Calculated properties

| crystal | system | method | remark | relative change in interlayer spacing from the bulk value for cation layers 1 and 2 (layer 1 at the positive face of the polarisation) [%] | relative change in interlayer spacing from the bulk value for cation layers 2 and 3 (layer 1 at the positive face of the polarisation) [%] | relative change in interlayer spacing from the bulk value for cation layers 3 and 4 (layer 1 at the positive face of the polarisation) [%] | relative change in interlayer spacing from the bulk value for cation layers 4 and 5 (layer 1 at the positive face of the polarisation) [%] | relative change in interlayer spacing from the bulk value for cation layers 5 and 6 (layer 1 at the positive face of the polarisation) [%] | relative change in interlayer spacing from the bulk value for cation layers 6 and 7 (layer 1 at the positive face of the polarisation) [%] |
|---|---|---|---|---|---|---|---|---|---|
| a free-standing (011) film of 8 cation layers cut from polar orthorhombic (Pca21) Hf0.5Zr0.5O2 | polar axis c, Hf and Zr in alternate planes, with 3 × (O replaced by 2 F) on each face per 37 Å² cell | r2SCAN+rVV10 | not checked against measurements | -11.4 | 7.4 | 2.4 | 0.5 | -0.2 | 2.1 |